First-principles data

formula	symmetry	theory	basal-plane ρλ [10⁻¹⁶ Ω m²]	ρ_0 × λ (∥ c) [10⁻¹⁶ Ω m²]
TiSb2	I4/mmm	PBEsol	11.08	11.03
GaTi₂N	R-3m	r2SCAN	15.27	15.39